Simulation summary

[r2SCAN] Ru2Al3 (I4/mmm), Re on Al's site, the lowest of the inequivalent sites: Bader charge on Re = 0.14 e, μ(Re) = 0 Bohr magnetons, trace of the relaxation volume tensor = 1.9 Å^3, minimum Re-Ru distance = 2.62 Å, minimum Re-Al distance = 2.84 Å
[r2SCAN] molybdenum hemicarbide (Mo2C) (No. 60), Re incorporated on the Mo sublattice: Bader charge on Re = 0.34 e, μ(Re) = 0 Bohr magnetons, trace of the relaxation volume tensor = -1.1 Å^3, minimum Re-C distance = 2.08 Å
[r2SCAN] Al3Sc (Pm-3m), Re migration by the vacancy mechanism, on Al's site, paired with a vacancy of Al: net Bader charge of the Re atom in the transition state = -3.09 e, Re magnetic moment at the saddle point = 0 Bohr magnetons, defect relaxation volume in the saddle-point configuration = -1.4 Å^3, minimum Re-Al distance at the transition state = 2.48 Å, minimum Re-Sc distance at the transition state = 2.82 Å